Computed values

With r²SCAN, we obtain for vanadium substituting for Si in alpha-quartz SiO2 (defect charge of +1) a q_Bader(O) averaged over 4 atoms 1.7 Å from the defect center of -1.19 e, a q_Bader(Si) averaged over 4 atoms 3.2 Å from the defect center of 3.23 e, a q_Bader(O) averaged over 2 atoms 3.5 Å from the defect center of -1.61 e, a q_Bader(O) averaged over 4 atoms 3.6 Å from the defect center of -1.62 e and a Bader charge on a single O atom at 4.0 Å from the defect centre of -1.61 e. With r2SCAN on r2SCAN+rVV10 geometries, we obtain for an O atom (bonded to H and P; donating an H bond to O; O-P 1.56 Å) of intact adsorbed BuPO3H2 on hydroxylated monoclinic HfO2(-111), with 2.3 terminal OH and 2.3 bridging OH per nm² (coverage 0.76 per nm²) (remark: at best metastable, as a reacted form is lower) a Bader atomic charge q(O) in the electronic ground state of -1.49 e, a Bader charge on core-ionised O, counting the hole's positive charge of -0.86 e and an extra electrons in the adsorbate's Bader volumes with the core hole relative to the ground state (overestimate of charge transfer) of 0.15. With r2SCAN on r2SCAN+rVV10 geometries, we obtain for a surface O atom (bonded to Ga, and to Mo of the adsorbate; 0.3 Å above the adsorbate-free surface's top heavy atom) beside the adsorbed product of the step O-MoO2Cl* + H2O → O-MoO2(OH)* + HCl (earlier: MoO2Cl2 binds at O-H and loses Cl as HCl) on amorphous InGaZnO4 surface with OH at an areal density of 6.9 nm⁻² (surface concentration Γ = 0.86 nm⁻²) (remark: one small patch, and a learned potential made the glass; the surface is metastable, as it has a lower form; the product may have lower forms) a Bader atomic charge q(O) in the electronic ground state of -1.11 e and a Bader charge on core-ionised O, counting the hole's positive charge of -0.68 e. With r²SCAN, we obtain for the Mg-C pair (Mg_Al–C_Al) in alpha-Al2O3 (charge 0, atom: O with 1 C at 1.28 Å, 1 Mg at 2.04 Å and 1 Al at 2.22 Å, 1.3 Å from the defect) a ground-state q_Bader(O) of -1.36 e and a defect-induced change in the Bader charge on oxygen of 0.31 e.